First-principles data

r2SCAN gives a tellurium–cadmium divacancy (V_Te–V_Cd) in CdTe (charge 0, atom: Cd with 4 Te at 2.79 to 2.87 Å, 4.5 Å from the defect) a ground-state Bader charge of Cd of 0.59 e and a Bader charge difference Δq of Cd (defective minus pristine crystal) of -0.01 e.